Calculated properties

Co2 Mo3 Ni1 Si3(11-20) slab [P3m1], slab thickness = 3.8 Å; r²SCAN; density of states N(E) averaged over approximately EF ± 0.2 eV: 0.743 states/eV per atom; electron spin polarization in an energy window around EF: 0.72 %; largest single-site spin moment (m_max): 1.611 Bohr magnetons